DFT results

InGaZnO₄:Ta (R3m, 11.1% substitution on the Zn site, [Ta] = 1.4×10²¹ cm⁻³), Ga/Zn layer-ordered crystal, periodic neutral dopants on C_s sites, pristine r2SCAN cell, no SOC by DFT-r2SCAN (remark: not checked against measurements; another form is close in energy, and other methods may prefer it) -> mean energy of the second-lowest majority-spin Ta d level in the conduction band (above the valence band edge) 4.43 eV, bottom of the second-lowest majority-spin Ta d level in the conduction band (above the valence band edge) 4.09 eV, top of the second-lowest majority-spin Ta d level in the conduction band (above the valence band edge) 4.75 eV, filling of the second-lowest majority-spin Ta d level in the conduction band 0.0 %, share on Ta of the second-lowest majority-spin Ta d level in the conduction band 52 %